With PBE, we obtain for Ti2CaPbO6 (#121) (remark: doubtful) a hole mass (harmonic mean over directions) of 1.194 m_e.
Calculations on Al4AsSb3 (Cm) (-0.75% biaxial strain in the (010) plane) with PBE yield a hole mass (harmonic mean over directions) of 0.187 m_e, an energy relative to the unstrained cell of 1.135 meV/atom and a mean in-plane stress, positive in tension of -0.856 GPa.
Calculations on ordered ZnS0.5Te0.5 (#115) (-2.25% biaxial strain in the (110) plane) with GLLB-SC yield a hole mass (harmonic mean over directions) of 0.274 m_e.
Calculations on Sc3InN4 (C2/m) (-3% biaxial strain in the (001) plane) with PBE yield a hole mass (harmonic mean over directions) of 0.620 m_e, an energy relative to the unstrained cell of 29.02 meV/atom and a mean in-plane stress, positive in tension of -13.63 GPa.
Calculations on ordered Ge0.5Si0.5O2 (#5) with PBEsol (remark: doubtful) yield a hole mass (harmonic mean over directions) of 4.481 m_e.
With r²SCAN+rVV10, we obtain for Al2SeS (P-6m2) a hole mass (harmonic mean over directions) of 0.582 m_e.
With PBEsol+D3, we obtain for wurtzite AlN (P63mc) (+1.6% uniaxial strain along [0001]) a hole mass (harmonic mean over directions) of 0.706 m_e, an energy relative to the unstrained cell of 2.722 meV/atom and a uniaxial stress, positive in tension of 5.288 GPa.
With PBE, we obtain for TiO2(B) (#12) (+1% uniaxial strain along [010]) (remark: doubtful) a hole mass (harmonic mean over directions) of 3.784 m_e. As measured, unstrained TiO2 (anatase, I41/amd) has a hole mass of 0.8 m_e.
With PBEsol, we obtain for Ga2InN3 (#119) a hole mass (harmonic mean over directions) of 0.210 m_e.
Calculations on Hf2Sr2O5Te (#97) (at 6 GPa) with PBEsol yield a hole mass (harmonic mean over directions) of 0.327 m_e.
Calculations on Cd3S2Se (#156) (+1.5% biaxial strain in the (0001) plane) with PBE yield a hole mass (harmonic mean over directions) of 0.314 m_e, an energy relative to the unstrained cell of 2.981 meV/atom and a mean in-plane stress, positive in tension of 1.255 GPa.
With PBEsol, we obtain for AlLaO3 (#74) (+2% uniaxial strain along [001], other dimensions held) (remark: doubtful) a hole mass (harmonic mean over directions) of 1.010 m_e.
With GFN1-xTB (tight binding), we obtain for ordered Sn0.1Si0.4Ge0.5 (#82) (-0.5% uniaxial strain along [001]) a hole mass (harmonic mean over directions) of 0.168 m_e, an energy relative to the unstrained cell of 0.136 meV/atom and a uniaxial stress, positive in tension of -0.363 GPa.
Calculations on KAuS (Cmcm) (-2.4% uniaxial strain along [001], other dimensions held) with AM05 yield a hole mass (harmonic mean over directions) of 0.863 m_e.
Calculations on a 2D slab of HSnPO3 (+1.5% uniaxial strain in its plane, at right angles to a shortest lattice vector) with r2SCAN yield a hole mass (harmonic mean over directions) of 1.891 m_e, an energy relative to the unstrained cell of -0.110 meV/atom and a uniaxial stress, positive in tension of 0.150 N/m.
With vdW-DF2, we obtain for cubic PbRbCl3 a hole mass (harmonic mean over directions) of 0.210 m_e.